Simulation summary

We ran HSEsol on Cs1 Cu1 Hg1 S4 Si1 (No. 24) and found that its formation energy per atom is -0.75 eV/atom.